First-principles data

## Hg5CrNi2O8 in P4/mmm
PBEsol results
remark: doubtful: it relaxed to a cell whose proportions differ from the given one's by over 8%
density of states within about 0.4 eV of the Fermi level: 0.464 states/eV per atom
spin polarisation near the Fermi level: -12.64 %
elastic constant C11: 187.9 GPa
elastic constant C12: 158.4 GPa
elastic constant C13: 117.8 GPa
elastic constant C33: 106.7 GPa

## Ag2CoY8 in C2/m, monoclinic
PBEsol results
density of states within about 0.4 eV of the Fermi level: 0.981 states/eV per atom

## Au9CuAg2 in Cmmm, at 8 GPa
HSE06 results
density of states within about 0.4 eV of the Fermi level: 0.219 states/eV per atom

## NpSn3 in Pm-3m, cubic
HISS results
density of states within about 0.4 eV of the Fermi level: 0.442 states/eV per atom
largest spin moment on one atom: 3.924 μB
lab value: ordered moment = 0.28 μB (for Np)

## S3Se5Sn3W in Pm, monoclinic
LDA results
density of states within about 0.4 eV of the Fermi level: 0.319 states/eV per atom

## CdGeMg3O6 in R3m, rhombohedral
r²SCAN results
density of states within about 0.4 eV of the Fermi level: 0.271 states/eV per atom

## As3GaIn2 in C2/m, monoclinic, at a pressure of 1 GPa
HSE06 results
density of states within about 0.4 eV of the Fermi level: 0.251 states/eV per atom

## VNiGe in Pnma
BEEF-vdW results
density of states within about 0.4 eV of the Fermi level: 0.811 states/eV per atom